r2SCANh gives monoclinic ordered Hf0.5Ti0.5S1.5Se0.5 (No. 8) (+3.6% shear deformation between [001] and [010]) a calculated Eg of 0.87 eV.
BEEF-vdW gives tetragonal CrGeAl2 (No. 139) (pressurized to 10 GPa) a density of states within about 0.4 eV of the Fermi energy of 0.585 states/eV per atom and a maximum site-projected spin moment of 1.704 Bohr magnetons.
r²SCAN gives tetragonal FeHf2Ga2 (No. 127) a formation enthalpy of -0.40 eV atom⁻¹.
optB88-vdW gives tetragonal SrIr2P2 (No. 139) (-3% [110] uniaxial strain) a calculated Eg of 0.00 eV.
In the lab, NbCo2Al (Fm-3m) shows a saturation moment per atom of 0.338 μB (at 4.2 or 5 K). LAK predicts that Heusler NbCo2Al (No. 225) has a net spin moment of 0.50 μB per atom.
r²SCAN predicts that triclinic SnGe2C3Si2 (No. 1) (biaxial ε∥ = -2.4%, (001) plane) has an average volume per atom of 13.9 Å³ per atom.
r2SCAN+SOC gives VSn2PtSe8 (P-3m1) a net spin moment of 0.09 μB per atom.
r²SCAN gives trigonal ordered Ti1.5Zr0.5BiP (No. 164) (ordering with P3m1 symmetry, 4% of pairs unlike) (remark: doubtful: a label or description may not fit the structure that was computed) a density of states within about 0.4 eV of the Fermi energy of 0.477 states/eV per atom and a total energy with respect to the P3m1 configuration with 27% unlike-atom pairs of 2.582 meV per atom.